Calculated properties

Task: estimate the hybrid DFT (HSE06) result for Hf2N2Se (P63/mmc, #194) (+1.5% biaxial strain parallel to (0001)).
Answer: lowest zone-centre optic mode frequency (negative when imaginary) 51.16 1/cm

Task: estimate the revTPSS result for ordered W0.375Mo0.625 (Im-3m, #229).
Answer: density of electronic states g(E) within roughly 0.2 eV on either side of the Fermi level 0.552 states/eV per atom

Task: estimate the DFT (r2SCAN) result for HfGeS4 (I41/a, #88).
Answer: volumetric mass density 5.426 g/cm^3, average nearest-neighbor distance 2.310 angstrom, unit-cell parameter a 5.928 angstrom, c 13.22 angstrom and mean first-shell distance at the S site 2.256 angstrom

Q: What does DFT (r2SCAN) give for PbCd2S2Se (P1, #1)?
A: The theoretical E_g is 1.13 eV.